Computed values

SnGe3 (space group Cm), Bi substituting for Ge (site 10 of 12), 1 in 36 by optB88-vdW => mean density of states in a window of roughly ±0.4 eV centred on E_F 0.132 states/eV per atom